Calculated properties

pristine anatase TiO$_2$(101), surface Ti atom (bonded to 5 O, and to O of the adsorbate; 0.7 Å below the adsorbate-free surface's top heavy atom) beside intact adsorbed iPrOH, surface coverage 0.86 nm⁻² | PBEsol ΔSCF on r²SCAN+rVV10 geometries (remark: less sure for a transition metal in a compound) | ΔBE(Ti 2p3/2) vs. the substrate peak: 0.04 eV